Simulation summary

1. amorphous Si0.75N0.25:H (40 at.% H, 2.065 g/cm3): r2SCAN (remark: a learned potential made the glass) εs 8.87
2. amorphous germanium-arsenic-sulfur (19 at.% Ge, 49 at.% As and 32 at.% S): r2SCAN (remark: a learned potential made the glass) εs 12.9
3. amorphous Ge33Se37Te30: r2SCAN with HSE06's shift (remark: a learned potential made the glass; this method failed a lab check: Tauc gap, between like materials) theoretical Tauc band gap 0.986 eV
4. a-HfO<sub>2</sub>-Al<sub>2</sub>O<sub>3</sub>-Nb<sub>2</sub>O<sub>5</sub> (25.3 mol% Al<sub>2</sub>O<sub>3</sub> and 11.6 mol% Nb<sub>2</sub>O<sub>5</sub>, balance HfO<sub>2</sub>): r2SCAN (remark: a learned potential made the glass) εs 16.6